{"compound": "ScNiAl2", "system": "(001) slab, around 13 angstroms thick, outermost aluminum swapped out for tin", "method": "LDA", "WF [eV]": 4.69}
{"compound": "Y2IrSi2", "space_group": "C2/m", "method": "GGA-PBEsol", "ΔHf [eV per atom]": -1.03}
{"compound": "Hf3Nb6Al5Hg", "space_group": "Pmc2_1, no. 26", "system": "far configuration", "method": "MACE-MPA-0 (machine-learned potential)", "pair interaction energy (negative = attractive) [eV]": -0.038}
{"compound": "Sc9SbGe6", "space_group": "P-6", "system": "close pair", "method": "HSE06", "remark": "doubtful: it includes the strain energy of another functional's geometry", "pair interaction energy (negative = attractive) [eV]": 0.488}
{"compound": "Fe2AlSi", "space_group": "P4/mmm", "system": "(110) surface, 15.7 Å film", "method": "PBEsol+DMFT", "largest local d moment surviving at long times in the paramagnet [Bohr magnetons]": 1.027, "highest instantaneous on-site magnetic moment of the d electrons [Bohr magnetons]": 1.916, "quasiparticle mass enhancement": 1.757}
{"compound": "InHBr", "space_group": "C2/m, no. 12", "system": "(001) surface plane, 13.4-Å-thick slab", "method": "HSE06", "remark": "doubtful: it includes the strain energy of another functional's geometry", "γ_surf [J/m^2]": 0.05}
{"compound": "LaLuO3", "space_group": "R-3, no. 148", "method": "HSE06", "ΔHf [eV per atom]": -3.60}
{"compound": "La3RhAg2In3", "space_group": "P-62m, no. 189", "system": "(10-10) surface plane, 19.5-Å-thick slab", "method": "r2SCAN+SOC", "density of states within about 0.2 eV of the Fermi energy [states/eV per atom]": 0.820}
{"compound": "CuZnAs", "space_group": "Cmc2_1, no. 36", "system": "Si-on-As substitution, 1 out of 8", "method": "MS1", "remark": "doubtful: it includes the strain energy of another functional's geometry", "substitution energy [eV]": 0.50}
{"compound": "Tl2ZrSe3", "space_group": "P2_1/m, no. 11", "system": "(010) surface plane, 8.0-Å-thick slab", "method": "r²SCAN", "ionization energy [eV]": 5.62}
{"compound": "Hf5VC2N4", "space_group": "P3m1, no. 156", "system": "neutral antisite Hf on the vanadium sublattice, 48 atoms per supercell, pure elements as reference", "method": "mBEEF", "remark": "doubtful: it includes the strain energy of another functional's geometry", "energy of formation [eV]": -1.91}
{"compound": "BaZnAlSi2", "space_group": "I-4m2, no. 119", "method": "GGA-PBEsol", "atomic volume [A^3/atom]": 20.3}
{"compound": "EuAuAs", "space_group": "P6_3/mmc, no. 194", "system": "(11-20) surface plane, 4.4-Å-thick slab", "method": "r²SCAN", "total magnetic moment per atom [Bohr magnetons per atom]": 2.33}
{"compound": "Rb2KNbO4", "space_group": "I-42m, no. 121", "system": "Ca-on-K substitution, 1 out of 4", "method": "r²SCAN", "substitution energy [eV]": 0.12}
{"compound": "PdCuSn", "space_group": "I4/mmm, no. 139", "system": "(001) surface plane, 20.3-Å-thick slab", "method": "PBEsol+DMFT", "largest local d moment surviving at long times in the paramagnet [Bohr magnetons]": 0.009, "highest instantaneous on-site magnetic moment of the d electrons [Bohr magnetons]": 0.638, "quasiparticle mass enhancement": 1.002}
{"compound": "AuCuIn2Te4", "space_group": "I-42m", "system": "Cd substituting for In, 1 in 8", "method": "r²SCAN", "lattice parameter along the a axis [angstrom]": 6.357, "c-axis length [angstrom]": 12.54, "average bond length at the dopant site (4 nearest neighbors) [angstrom]": 2.824, "volume change per atom [%]": -0.617}
{"compound": "rock-salt ScS", "system": "Te-on-S substitution, 1 out of 16", "method": "vdW-DF2", "density of states within about 0.4 eV of the Fermi energy [states/eV per atom]": 0.673}
{"compound": "Ba2MgBi2", "space_group": "Cmc2_1, no. 36", "system": "(100) surface plane, 5.0-Å-thick slab", "method": "HSEsol", "computed energy gap [eV]": 1.41}
{"compound": "Hf8C2N3", "space_group": "C2/m, no. 12", "system": "(100) surface plane, 10.5-Å-thick slab", "method": "r²SCAN", "γ_surf [J/m^2]": 3.00}
{"compound": "Sr2AsI", "space_group": "R-3m, no. 166", "system": "(11-20) surface plane, 18.2-Å-thick slab", "method": "r²SCAN", "electron affinity [eV]": 2.03}
{"compound": "W9Tl2Si16", "space_group": "P1, no. 1", "system": "far configuration", "method": "HSE06", "remark": "doubtful: it includes the strain energy of another functional's geometry", "pair interaction energy (negative = attractive) [eV]": -0.383}
{"compound": "FrTl2F7", "space_group": "Cmmm, no. 65", "system": "neutral F-site vacancy (5-fold site), 30 atoms per supercell, pure elements as reference", "method": "r2SCAN+D4", "energy of formation [eV]": 3.04}
{"compound": "CdAl4Sb4S", "space_group": "Cm, no. 8", "method": "HSE06", "computed largest Eg near the Fermi energy [eV]": 1.344, "computed occupied-unoccupied gap [eV]": 1.344}
{"compound": "Ta3Si2", "space_group": "P4/mbm, no. 127", "system": "neutral Ta-site vacancy (6-fold site), 30-atom simulation cell", "method": "HISS", "density of states within about 0.4 eV of the Fermi energy [states/eV per atom]": 0.303}